At the PBE+U level, monoclinic LiMnP₂O₇ in P2₁ shows an enthalpy of formation of -2.59 eV atom⁻¹.